Simulation summary

LDA run on LaFe3Si2 (P6/mmm), spins alternating (0001) planes finished: net magnetic moment = 0.00 μB per atom
PBE run on rhombohedral FeCoSi4 (R-3m), -1.2% strain applied along the [1-100] axis finished: density of states within about 0.2 eV of the Fermi level = 0.590 states/eV per atom
rev-vdW-DF2 run on monoclinic W2SSe2Te (Cm) finished: volume = 21.3 Å³ per atom
SCAN run on trigonal Ga3Al3N5P (P3m1) finished: density of states within about 0.4 eV of the Fermi level = 0.043 states/eV per atom
PBE run on monoclinic Ga3AlP2As2 (Cm), +0.75% strain applied along the [001] axis (remark: doubtful) finished: static dielectric constant = 13.7
PET-MAD-S 1.6+D3(BJ) (machine-learned potential) run on trigonal CsAu3PCl (P3m1) (remark: doubtful: it relaxed to a cell whose proportions differ from the given one's by over 8%) finished: lowest optical phonon at the zone centre (negative if imaginary) = 32.41 cm⁻¹
PET-MAD-S 1.6+D3(BJ) (machine-learned potential) run on orthorhombic In5P2As3 (Imm2) finished: volume = 26.9 Å³ per atom
PET-OMat-S (machine-learned potential) run on monoclinic GeSi3 (P21/m), P = 4.5 GPa finished: volume = 20.1 Å³ per atom
PBE run on cubic lutetium monosulfide (LuS) (F-43m) finished: density = 6.476 g/cm³, mean distance to the nearest neighbour = 2.583 Å, lattice constant a = 5.966 Å, shortest distance from Lu to another atom = 2.583 Å
PBEsol run on hexagonal tungstic oxide (P6/mmm), +0.8% strain applied along the [0001] axis finished: energy relative to the unstrained cell = 1.601 meV/atom, uniaxial stress, positive in tension = 4.536 GPa
PBE run on hexagonal Ti3Co3GeSi2 (P-62m), under biaxial strain of -0.8% in the (0001) plane finished: strain normal to the (0001) plane = 0.772 %
r2SCAN run on fcc gold finished: density of states within about 0.2 eV of the Fermi level = 0.271 states/eV per atom, mean Fermi velocity = 14.22 10⁵ m/s, shear modulus (Hill average) = 18.80 GPa, Young's modulus (Hill average) = 54.21 GPa, elastic constant C11 = 170.7 GPa, elastic constant C12 = 148.3 GPa [experiment: shear modulus 28 GPa (fcc, polycrystal), Young's modulus 79 GPa (fcc), C11 192.9 GPa (fcc, single crystal, 298 K), C12 162 GPa (cubic, 298 K)]